- free-standing (100) slab of antipolar orthorhombic (Pbca) HfO2 with 6 cation layers, indices for (a, b, c) = (10.0, 5.2, 5.0) Å, 2 NH3(ads) per 26 Å² on each side: r2SCAN+rVV10 (remark: not checked against measurements; the bare film is only metastable) binding energy per adsorbed NH3 relative to the pristine film (negative for favorable binding) -1.488 eV
- a free-standing (011) film of 8 cation layers cut from polar orthorhombic (Pca21) Hf0.5Zr0.5O2, polar axis c, Hf and Zr in alternate planes, with 1 × (O replaced by N on the positive face and O replaced by F on the negative face) per 37 Å² cell: LDA on r2SCAN+rVV10 geometries (remark: not checked against measurements; the bare film is only metastable) energy change from the bare film (per pair of charges put on the faces, taking up HF and NH3 and giving off H2O, negative if favorable) 0.059 eV